Calculated properties

crystal  symmetry  system  functional  remark  electron effective mass [electron masses]  observed
InSc2AlN4  P-4m2  -  LDA  -  0.33  -
RuFe3C4  R3  -2.25% biaxial strain in the (11-20) plane  GGA-PBE  doubtful: the gap is so narrow that the bands may be inverted  1.37  -
ordered CdS0.6Se0.4  Cm  (001) plane strained biaxially by +3%  r²SCAN  -  0.12  -
Sr3Bi2O8  R-3m  fixed Sr3V2O8 cell  GGA-PBEsol  -  0.22  -
Ta3VO10  Amm2  -  AM05  doubtful  1.27  -
cassiterite (SnO2)  -  (001) plane strained biaxially by +1.6%  revTPSS  -  0.17  unstrained SnO2 (P42/mnm): electron mass = 0.3 m_e (density-of-states)
MgZnSn2O6  R3  -  RPBE+D3  -  0.25  -
ordered Ge0.75Si0.25O2  C2  (001) plane strained biaxially by +1%  GGA-PBEsol  -  0.51  -
SnGeO4  P-421m  -  r²SCAN  -  0.22  -
KLaHf2O6  Pmm2  -  PBE+U  -  0.60  -
SnMgO2  Aem2  -  rev-vdW-DF2  -  0.40  -
TiSi3O8  C2/m  fixed GeSi3O8 cell  revTPSS  -  2.23  -
SnSi7  P-43m  -  GGA-PBE  doubtful: the gap is so narrow that the bands may be inverted  0.24  -
BaSrHf2O6  P4/mmm  uniaxial [001] strain of +1%  GGA-PBEsol  -  0.47  -
SnHg3Hf4O12  Im-3  -  GGA-PBEsol  -  2.88  -
Mg2ScTaO6  P4/mmm  -  GGA-PBEsol  -  0.30  -